[r2SCAN meta-GGA] Zn2Ag4MgCa in No. 166: plasma energy = 6.79 eV, rms Fermi velocity ⟨v_F²⟩^(1/2) = 10.4 ×10⁵ m/s, ρλ = 11.6 ×10⁻¹⁶ Ω m², lowest plasma frequency ωp = 5.89 eV, maximum plasma frequency = 7.20 eV, ρλ product along the best axis = 10.4 ×10⁻¹⁶ Ω m²
[r2SCAN meta-GGA] InPt4Sm in No. 216: plasma energy = 3.58 eV, rms Fermi velocity ⟨v_F²⟩^(1/2) = 4.02 ×10⁵ m/s, ρλ = 16.2 ×10⁻¹⁶ Ω m²
[r2SCAN meta-GGA] ZnAg2CuY4 in No. 166: plasma energy = 4.36 eV, rms Fermi velocity ⟨v_F²⟩^(1/2) = 5.50 ×10⁵ m/s, ρλ = 14.7 ×10⁻¹⁶ Ω m², lowest plasma frequency ωp = 4.34 eV, maximum plasma frequency = 4.37 eV, ρλ product along the best axis = 14.6 ×10⁻¹⁶ Ω m²
[r2SCAN meta-GGA] Al3GaY3 in No. 44: plasma energy = 3.75 eV, rms Fermi velocity ⟨v_F²⟩^(1/2) = 5.01 ×10⁵ m/s, ρλ = 18.3 ×10⁻¹⁶ Ω m², lowest plasma frequency ωp = 2.43 eV, maximum plasma frequency = 4.94 eV, ρλ product along the best axis = 11.2 ×10⁻¹⁶ Ω m²